Q: What does DD-RSH-CAM give for Ba2AuAs in R-3m?
A: The calculated Eg (direct) is 1.118 eV.